DFT results

Formula, Case, Theory, Remark, Result
interstitial Cl near the a-HfO₂/a-InGaZn₄O₇ interface, "3.2 Å into the amorphous InGaZn4O7 from interface 2, bonded to 3 Hf + 1 In + 1 Zn at charge +3, bonded to 2 Zn at charge -1", HISS, one site in one model; a metastable level in HSE06; not converged with the cell's size; the same calculation in HSE06 missed its lab check, thermodynamic charge-state transition energy (+1/0) measured from the valence band top of amorphous InGaZn₄O₇ 1.99 eV
C_O + H near the interface of amorphous Al₂O₃ on amorphous InGaZn₄O₇, at a depth of 0.3 Å in amorphous Al₂O₃ from interface 1, HISS, one site in one model; a metastable level in HSE06; includes a wider rearrangement of the stack; the same calculation in HSE06 missed its lab check, thermodynamic charge-state transition energy (+4/+3) measured from the valence band top of amorphous InGaZn₄O₇ 1.41 eV